First-principles data

[transition-state theory on rev-vdW-DF2//r2SCAN+rVV10] a-SiO2 slab with 4.1 surface OH per nm², HfCl4 adsorbed on a full inhibitor layer of butanoic acid (bound by nPrCOOH + OH* → C4H7O2* + H2O; 3.4 per nm²), cell footprint 1.45 nm², gas pressure set to 10 Pa (remark: not checked against measurements; one patch of a glass that a learned potential made; the slab has a lower form; with estimated vibrations): base-10 logarithm of the equilibrium fractional coverage of the intact adsorbate at 250 °C, without reactions = -0.7
[transition-state theory on optB88-vdW//r2SCAN+rVV10] amorphous Si3N4, surface groups: 4.3 NH2/nm² + 4.3 NH/nm², trichloro(cyclopentadienyl)hafnium adsorbed on a full inhibitor layer of acetylacetone (enol) (bound by Hacac + NH2* → C5H7O2* + NH3; 3.4 per nm²), cell footprint 1.16 nm², gas pressure set to 10 Pa (remark: not checked against measurements; one patch of a glass that a learned potential made; the slab has a lower form; with estimated vibrations): base-10 logarithm of the equilibrium fractional coverage of the intact adsorbate at 250 °C, without reactions = -5.1
[transition-state theory on rev-vdW-DF2//r2SCAN+rVV10] a-Al2O3 slab with 7.2 surface OH per nm², Mo(CO)6 adsorbed on a full inhibitor layer of methanesulfonic acid (bound by MeSO3H + OH* → CH3SO3* + H2O; 3.6 per nm²), cell footprint 1.11 nm², gas pressure set to 10 Pa (remark: not checked against measurements; one patch of a glass that a learned potential made; the slab has a lower form; with estimated vibrations): base-10 logarithm of the equilibrium fractional coverage of the intact adsorbate at 250 °C, without reactions = -10.3
[transition-state theory on r2SCAN+rVV10] bare Ru(0001) slab, tricarbonyl(trimethylenemethane)ruthenium adsorbed, cell footprint 1.01 nm², gas pressure set to 10 Pa (remark: the adsorbed molecule has a nearly broken bond): base-10 logarithm of the equilibrium fractional coverage of the intact adsorbate at 250 °C, without reactions = 0.0
[transition-state theory on r2SCAN+rVV10] bare W(110) slab, WCl5 adsorbed on a full inhibitor layer of (dimethylamino)trimethylsilane (bound by SiMe3(NMe2) → SiC5H14N* + ½ H2; 2.0 per nm²), less one molecule per cell,, cell footprint 1.48 nm², gas pressure set to 10 Pa (remark: not checked against measurements; with estimated vibrations): base-10 logarithm of the equilibrium fractional coverage of the intact adsorbate at 400 °C, without reactions = 0.0
[transition-state theory on r2SCAN+rVV10] pristine TiN(100), MoCl5 adsorbed on a full inhibitor layer of butylamine (bound by BuNH2 → C4H10N* + ½ H2; 5.6 per nm²), cell footprint 1.78 nm², gas pressure set to 10 Pa (remark: not checked against measurements; the adsorbed precursor is ionized, so this holds only at about one per cell; with estimated vibrations): base-10 logarithm of the equilibrium fractional coverage of the intact adsorbate at 400 °C, without reactions = -1.8